Simulation summary

| Compound | Symmetry | Functional | Ag 4d projected DOS at the Fermi level (states/eV per Ag atom) | Ni 3d projected DOS at the Fermi level (states/eV per Ni atom) | Br 4p projected DOS at the Fermi level (states/eV per Br atom) |
|---|---|---|---|---|---|
| Ag5NiBr8 | #71 | r2SCAN+U+rVV10 | 0.40 | 0.011 | 0.42 |